Calculated properties

ceria (CeO2) [Fm-3m], Pt on Ce's site by r2SCAN -> d_min(Pt–O), q = +6 1.93 Å, displacement of Pt from the lattice site in charge state +6 0.50 Å, d_min(Pt–O), q = +3 1.90 Å, displacement of Pt from the lattice site in charge state +3 0.27 Å, d_min(Pt–O), q = +2 1.94 Å, displacement of Pt from the lattice site in charge state +2 0.25 Å